HSE06 gives Al-site Li neighboring a N monovacancy in aluminium nitride (charge -2, spin 1/2, about Cs symmetry, nucleus: N with 4 Al at 1.86 to 1.94 Å, 4.79 Å from the atom with the most spin, mean of 2 alike) an isotropic ¹⁴N hyperfine coupling a of 24.8 MHz, an axial ¹⁴N hyperfine coupling b (A∥ = a + 2b) of 1.91 MHz, a quadrupole coupling eQVzz/h of ¹⁴N of 0.13 MHz, a field-gradient asymmetry η of 0.64, a net spin on the atom (in its Voronoi cell) of 0.050 electrons and a net s spin on the atom (in its PAW sphere) of 0.008 electrons.